Calculated properties

crystal, system, functional, remark, result
hydroxylated hexagonal La2O3(0001) (10.0 OH/nm²), "N atom (bonded to 2 H and C, and to La of the surface; donating 2 H bonds to O) of intact adsorbed aniline, adsorption density 0.83 nm⁻²", r2SCAN+rVV10, "one of several forms of this termination; the surface is metastable, as it has a lower form; a bond of the surface opens", N-H bond length (min) 1.02 Å; distance from N to its farthest bonded H neighbor 1.03 Å; internuclear distance of the nitrogen-carbon bond 1.38 Å; r(N_ads–La_surf) 2.85 Å; r(H···O) of the shortest donated H-bond 1.85 Å; height relative to the topmost heavy atom of the surface before adsorption 0.9 Å
"aminated m-HfO2(001) surface with bridging NH2 and bridging OH coverages of 3.8 and 3.8 nm⁻², respectively", "surface N atom (bonded to 2 H, O and Hf; donating an H bond to F; 0.2 Å above the adsorbate-free surface's top heavy atom) beside reacted ClF3 (split into ClF (with no bond to the surface) and 2 × F (on Hf)), adsorption density 0.95 nm⁻²", r2SCAN+rVV10, "the surface is metastable, as it has a lower form; other products may be lower", N-H bond length (min) 1.02 Å; distance from N to its farthest bonded H neighbor 1.03 Å; internuclear distance of the nitrogen-oxygen bond 1.45 Å; internuclear distance of the nitrogen-hafnium bond 2.31 Å; H···F distance as donor D in D–H···F 1.85 Å